DFT results

DFT (r2SCAN) predicts that the CaF2-type nickel disilicide(110) surface (film 3.8 angstroms in thickness) (remark: doubtful) has a density of states within about 0.2 eV of the Fermi level of 0.248 states/eV per atom.

DFT (PBE) gives palladium (Pd) (Fm-3m, No. 225) a density of states within about 0.2 eV of the Fermi level of 2.128 states/eV per atom and a mean Fermi velocity of 2.930 10⁵ m/s.

DFT (PBEsol) predicts that the (110) surface of Mn2ZnAl (P4/mmm) (7.7 Å film) has a density of states within about 0.2 eV of the Fermi level of 0.877 states/eV per atom, a spin polarisation near the Fermi level of -27.56 % and a largest spin moment on one atom of 3.043 μB.

DFT-LDA predicts that the TiTaNbC$_3$(110) surface (I4mm, No. 107) (film 8.9 angstroms in thickness) has a density of states within about 0.2 eV of the Fermi level of 0.258 states/eV per atom.

DFT (PBEsol) gives Ag$_2$Cu$_2$Al (R3m, No. 160) a density of states within about 0.2 eV of the Fermi level of 0.297 states/eV per atom.

DFT (r2SCAN) gives Ta$_2$WMo$_2$ (Fmmm, No. 69) a density of states within about 0.2 eV of the Fermi level of 0.549 states/eV per atom.

r2SCAN+rVV10 gives the (11-20) surface of titanium monoarsenide (TiAs) (P6$_3$/mmc, No. 194) (film 5.5 angstroms in thickness) a density of states within about 0.2 eV of the Fermi level of 0.609 states/eV per atom.

r2SCAN+D3(BJ) gives hcp lanthanum metal a density of states within about 0.2 eV of the Fermi level of 1.865 states/eV per atom and a mean Fermi velocity of 3.610 10⁵ m/s.